## amorphous SiO2 after drying, with 1.4 free OH/nm² and exposed, strained Si centers, C atom (in C7H5CoO2; bonded to O and Co) of reacted CoCp(CO)2 (inserted into a surface Si-O bond), adsorbate coverage of 0.69 per nm²
r2SCAN ΔSCF on r2SCAN+rVV10 geometries results
remark: its lab check passed, but had no case like this; one small patch, and a learned potential made the glass; the surface is metastable, as it has a lower form; other products may be lower; less sure, as electrons probably drifted into a level that the hole pulls down
C 1s core ionization energy (relative to the vacuum level of the surface with no adsorbate, calibrated using one experimental peak): 293.35 eV

## layered hexagonal (held flat) Al0.75Sc0.25N with Y on 16.7% of the cation sites, clamped to the wurtzite phase's (0001) plane at +3% biaxial strain, one quasi-random Al28Sc12Y8N48 cell
r2SCAN+rVV10 results
remark: not checked against measurements
energy difference from the wurtzite film, E − E_film(wurtzite): 100.4 meV per formula unit

## gas-phase reaction WCl5(NCO) → WCl5 + NCO
CCSD(T)//PBE0-D3(BJ) results
remark: not checked against measurements; spin-orbit coupling is treated only roughly
bond dissociation energy at 298 K (as an enthalpy): 241.4 kJ mol⁻¹

## ordered In0.125Al0.875N in #8, indium-site arsenic (AsIn), ordered phase of the alloy
r2SCAN with HSE06 band edges results
remark: such peaks were too low in GaN
emission peak energy for radiative hole capture in charge state 0: 1.76 eV

## the reaction Rh(acac)(cod)* → Rh(CH3C(O)CHC(CH2)O)(cod)* + H* on Rh(111) precovered with 5.7 NH per nm², 1.57 nm² cell, acac: acetylacetonate, cod: 1,5-cyclooctadiene
harmonic transition-state theory on optB88-vdW//rev-vdW-DF2 results
remark: the same calculation in rev-vdW-DF2 missed its lab check on clean surfaces' barriers; any barrier to entering the layer is left out; may be too fast, as any rise to the separated fragments isn't counted
decadic logarithm of the reactive sticking coefficient at 300 °C in the absence of blocking by the layer: -7.1

## pristine Mo(110), reaction [C4H9S]* + Mo(cht)(CO)3 → [C4H9S]Mo(cht)(CO)2* + CO (Mo(cht)(CO)3 = tricarbonyl(cycloheptatriene)molybdenum) at a full inhibitor layer of butanethiol (bound by BuSH → C4H9S* + ½ H2; 5.9 per nm²), 1.54 nm² supercell
optB88-vdW//r2SCAN+rVV10 results
remark: not checked against measurements; a higher saddle may lie on the way; a spectator ligand has slipped on or left its metal; from a constrained structure, not a true saddle; the products lie above the transition state
apparent activation energy relative to the separated reactants: 2.32 eV

## Ag monomer on bare MgO(100), not reacted with the substrate
HSE06+D3(BJ)//r2SCAN+rVV10 results
remark: the same calculation in r2SCAN+rVV10 missed its lab check
adsorption energy relative to the isolated gas-phase atom (positive = exothermic): 0.71 eV

## cubic boron arsenide in #216, boron-site silicon (SiB), +1 charge state, 1 × 10²⁰ defects per cm³, excluding phonon scattering by free carriers
r2SCAN + T-matrix and Boltzmann transport results
remark: this method missed its lab check on dopants that give free carriers
mode-averaged phonon scattering rate at 1.5 THz due solely to defect-induced mass disorder: 0.012 ns⁻¹
mode-averaged phonon scattering rate at 2 THz due solely to defect-induced mass disorder: 0.041 ns⁻¹
mode-averaged phonon scattering rate at 3 THz due solely to defect-induced mass disorder: 0.26 ns⁻¹
mode-averaged phonon scattering rate at 4 THz due solely to defect-induced mass disorder: 1.4 ns⁻¹
mode-averaged phonon scattering rate at 6 THz due solely to defect-induced mass disorder: 3.1 ns⁻¹
mode-averaged phonon scattering rate at 8 THz due solely to defect-induced mass disorder: 0.80 ns⁻¹